PBEsol predicts that SrMg2P2 in P-3m1 has a ΔH_f of -0.98 eV atom⁻¹. HSE06 predicts that Ag4ZnCuAl2 in Cmmm (on the lattice of Pd4ZnCuAl2) has a density of states within about 0.2 eV of the Fermi energy of 0.190 states/eV per atom.